{"compound": "orthorhombic LuAlB4", "space_group": "Cmmm", "method": "DFT (PBEsol)", "E_form [eV per atom]": -0.52}
{"compound": "Na2MgC2O6", "space_group": "R-3", "system": "Hg substituting for Na, 1 in 8", "method": "r2SCAN+D3(BJ)", "computed largest gap near EF [eV]": 2.747, "computed E_gap (HOMO-LUMO) [eV]": 0.617}
{"compound": "trigonal CdHgZn2S4(11-20)", "space_group": "P3m1", "system": "6.0 Å film", "method": "vdW-DF-cx", "valence band maximum below the vacuum level [eV]": 5.93}
{"compound": "gamma-Ge3N4", "space_group": "Fd-3m", "system": "neutral Ge vacancy (6-fold site), 28-atom cell", "method": "DFT (PBEsol)", "mean radial displacement of the defect's first coordination shell (positive outward) [Å]": 0.131, "largest host-atom relaxation distance [Å]": 0.162}
{"compound": "CdSnSi2O7", "space_group": "C2", "system": "Bi substituting for Si, 1 in 6", "method": "DFT (PBEsol)", "unit cell dimension a [Å]": 6.833, "lattice constant b [Å]": 8.728, "unit-cell edge length c [Å]": 4.758, "avg. dopant–NN distance (4 neighbors) [Å]": 2.105, "volumetric strain based on volume per atom [%]": 4.663}
{"compound": "orthorhombic SiGeO4(010)", "space_group": "Cmmm", "system": "9.3 Å film", "method": "DFT (PBEsol)", "remark": "doubtful: it includes the strain energy of another functional's geometry", "surface energy [J m-2]": 1.20}
{"compound": "trigonal Mg3O2Se(11-20)", "space_group": "P-3m1", "system": "9.9 Å film", "method": "HSEsol", "computed energy gap [eV]": 0.62}
{"compound": "rhombohedral iron platinum(11-20)", "space_group": "R-3m", "system": "6.7 Å film", "method": "DFT (PBEsol)", "net magnetic moment μ [μB per atom]": 1.69}
{"compound": "Cr3CoS4Br4", "system": "ultrathin sheet", "method": "HSE03", "computed energy gap [eV]": 1.16}
{"compound": "trigonal WSSe", "space_group": "P-3m1", "system": "ultrathin sheet, 3 layers", "method": "HSE06@PBE", "remark": "doubtful", "valence band maximum below the vacuum level [eV]": 5.38}
{"compound": "hexagonal trisilver arsenide", "space_group": "P63cm", "system": "Se_{As}, 1 in 6", "method": "DFT (PBEsol)", "unit cell dimension a [Å]": 7.779, "unit-cell edge length c [Å]": 8.228, "avg. dopant–NN distance (11 neighbors) [Å]": 2.926, "volumetric strain based on volume per atom [%]": 0.750}
{"compound": "Ti2Cl3I2Br", "space_group": "Pm", "method": "optB88-vdW", "net magnetic moment μ [μB per atom]": 0.00}